Calculated properties

MgSn3 (P63/mmc) was studied in r²SCAN, where its nearest neighbours (Sn–Sn) equals 3.23 Å and its nearest neighbours (Mg–Sn) equals 3.26 Å. Within r²SCAN, Al4Pt2Rh (R-3m) is found to have a nearest neighbours (Pt–Al) of 2.51 Å and a nearest neighbours (Rh–Al) of 2.61 Å. Within r²SCAN, B2CuRu5Ta2 (P4/mbm) is found to have a nearest neighbours (Ru–B) of 2.16 Å, a nearest neighbours (Ru–Cu) of 2.55 Å and a nearest neighbours (Ta–B) of 2.55 Å. C7H7Cl2NO2S (P-1) was studied in r2SCAN+rVV10, where its nearest neighbours (H–N) equals 1.02 Å, its nearest neighbours (C–H) equals 1.08 Å, its nearest neighbours (C–C) equals 1.38 Å, its nearest neighbours (O–S) equals 1.43 Å and its nearest neighbours (C–Cl) equals 1.73 Å. Within r²SCAN, CsGaO3Rb2 (C2/m) is found to have a nearest neighbours (Ga–O) of 1.84 Å, a nearest neighbours (Rb–O) of 2.76 Å and a nearest neighbours (Cs–O) of 2.94 Å. Within r²SCAN, GeMn2W (I4/mmm) is found to have a nearest neighbours (Mn–Mn) of 2.64 Å and a nearest neighbours (W–Ge) of 2.64 Å. DyAgPb (P63mc) was studied in r²SCAN, where its nearest neighbours (Ag–Pb) equals 2.85 Å and its nearest neighbours (Dy–Ag) equals 3.07 Å. Ge2I2S3 (P-3) was studied in r2SCAN+rVV10, where its nearest neighbours (Ge–S) equals 2.22 Å and its nearest neighbours (Ge–I) equals 2.50 Å. Within r2SCAN+rVV10, K3NpCl6 (R-3) is found to have a nearest neighbours (Np–Cl) of 2.74 Å and a nearest neighbours (K–Cl) of 3.07 Å. Within r²SCAN, Fe2Ir6Ni (P42/mnm) is found to have a nearest neighbours (Fe–Ir) of 2.62 Å and a nearest neighbours (Ni–Ir) of 2.63 Å. Within r²SCAN, BaCoGa3 (Pm-3m) is found to have a nearest neighbours (Co–Ga) of 2.34 Å and a nearest neighbours (Ba–Ga) of 3.31 Å. Within r²SCAN, Ag2Mo2O7 (C2/m) is found to have a nearest neighbours (Mo–O) of 1.75 Å and a nearest neighbours (Ag–O) of 2.34 Å. Within r²SCAN, AgCa2In7 (P-4m2) is found to have a nearest neighbours (In–In) of 2.76 Å, a nearest neighbours (Ag–In) of 2.86 Å and a nearest neighbours (Ca–In) of 3.49 Å. Pd7GaP2Te2 (I4/mmm) was studied in r²SCAN, where its nearest neighbours (Pd–P) equals 2.31 Å, its nearest neighbours (Pd–Te) equals 2.73 Å and its nearest neighbours (Pd–Ga) equals 2.76 Å. Within r2SCAN+rVV10, C5H8BrCuF2NO2 (P21/m) is found to have a nearest neighbours (H–O) of 0.98 Å, a nearest neighbours (H–C) of 1.08 Å, a nearest neighbours (N–C) of 1.34 Å, a nearest neighbours (C–C) of 1.38 Å, a nearest neighbours (H–F) of 1.67 Å and a nearest neighbours (Cu–F) of 1.88 Å. Within r²SCAN, CP2Zr6 (C2/m) is found to have a nearest neighbours (Zr–C) of 2.25 Å and a nearest neighbours (Zr–P) of 2.70 Å. Within r2SCAN+rVV10, GePuTe4Tl2 (P2/m) is found to have a nearest neighbours (Ge–Te) of 3.00 Å, a nearest neighbours (Pu–Te) of 3.03 Å and a nearest neighbours (Tl–Te) of 3.38 Å. In3Pt2ScTi2 (Amm2) was studied in r²SCAN, where its nearest neighbours (Ti–Pt) equals 2.69 Å, its nearest neighbours (Sc–Pt) equals 2.78 Å and its nearest neighbours (Pt–In) equals 2.82 Å. Within r²SCAN, CaSi2Zn2 (P4/nmm) is found to have a nearest neighbours (Zn–Si) of 2.38 Å and a nearest neighbours (Ca–Si) of 3.16 Å. CuPtSi2Y (I-4m2) was studied in r²SCAN, where its nearest neighbours (Si–Si) equals 2.34 Å, its nearest neighbours (Cu–Si) equals 2.42 Å, its nearest neighbours (Pt–Si) equals 2.42 Å and its nearest neighbours (Y–Si) equals 3.09 Å. Within r²SCAN, AsPd3Sn2 (Cmc21) is found to have a nearest neighbours (Pd–As) of 2.48 Å and a nearest neighbours (Pd–Sn) of 2.64 Å. Within r2SCAN+rVV10, K3S6Sb2Sc (C2/m) is found to have a nearest neighbours (Sc–S) of 2.63 Å, a nearest neighbours (Sb–S) of 2.76 Å and a nearest neighbours (K–S) of 3.11 Å. BaGaIn2 (Amm2) was studied in r²SCAN, where its nearest neighbours (Ga–Ga) equals 2.77 Å, its nearest neighbours (In–Ga) equals 2.88 Å, its nearest neighbours (In–In) equals 3.00 Å, its nearest neighbours (Ba–In) equals 3.40 Å and its nearest neighbours (Ba–Ga) equals 3.48 Å. CsCuCdS2 (Cmme) was studied in r2SCAN+rVV10, where its nearest neighbours (Cu–S) equals 2.14 Å, its nearest neighbours (Cd–S) equals 2.58 Å and its nearest neighbours (Cs–S) equals 3.51 Å.